crystal & symmetry & functional & shear modulus [GPa] & Young's modulus [GPa] & Poisson ratio & density [g/cm³] & hydrostatic bulk modulus [GPa] & universal anisotropy index \\
\hline
Y$_{5}$Cu$_{2}$Sb & I4/mcm & r2SCAN & 24.7 & 65.7 & 0.33 & 5.70 & 63.9 & 0.90 \\